SevenNet-0 (machine-learned potential) predicts that PbMoF6 in R-3m (remark: without LO-TO splitting) has a highest phonon wavenumber at q = 0 (without LO–TO splitting) of 566 cm⁻¹.
MACE-MPA-0 (machine-learned potential) gives Ru2Co4Ni in R3m (remark: without LO-TO splitting) a highest phonon wavenumber at q = 0 (without LO–TO splitting) of 236 cm⁻¹.
MACE-MPA-0 (machine-learned potential) predicts that Zn₂V₃MnO₈ in R3̄m (remark: without LO-TO splitting) has a highest phonon wavenumber at q = 0 (without LO–TO splitting) of 577 cm⁻¹.
PET-OMat-S (machine-learned potential) gives VCu₈ in I4/mmm (remark: without LO-TO splitting) a highest phonon wavenumber at q = 0 (without LO–TO splitting) of 252 cm⁻¹.
MACE-MPA-0 (machine-learned potential) gives AgRhSe₂ in R3̄m (remark: without LO-TO splitting) a highest phonon wavenumber at q = 0 (without LO–TO splitting) of 166 cm⁻¹.
MACE-MPA-0 (machine-learned potential) gives TiTaO4 in Cmc21 (remark: without LO-TO splitting) a highest phonon wavenumber at q = 0 (without LO–TO splitting) of 876 cm⁻¹.
PET-OMat-S (machine-learned potential) gives GdMnRuGa2 in I-4m2 (remark: without LO-TO splitting) a highest phonon wavenumber at q = 0 (without LO–TO splitting) of 248 cm⁻¹.
HSE predicts that ordered HfGa₀.₅Al₁.₅ in R3̄m (remark: without LO-TO splitting) has a highest phonon wavenumber at q = 0 (without LO–TO splitting) of 475 cm⁻¹.
MACE-MPA-0 (machine-learned potential) predicts that LaGdBiO₂ in P4/mmm (remark: without LO-TO splitting) has a highest phonon wavenumber at q = 0 (without LO–TO splitting) of 458 cm⁻¹.
SevenNet-0 (machine-learned potential) gives Pd₆NiAl₂ in Fmmm (remark: doubtful: it relaxed to a cell whose proportions differ from the given one's by over 8%; without LO-TO splitting) a highest phonon wavenumber at q = 0 (without LO–TO splitting) of 280 cm⁻¹.
EAM (force field) gives NiAgCu₂Al₆ in P3m1 (remark: without LO-TO splitting) a highest phonon wavenumber at q = 0 (without LO–TO splitting) of 304 cm⁻¹.
EAM (force field) predicts that WCo₂Al in Fm3̄m (remark: without LO-TO splitting) has a highest phonon wavenumber at q = 0 (without LO–TO splitting) of 289 cm⁻¹.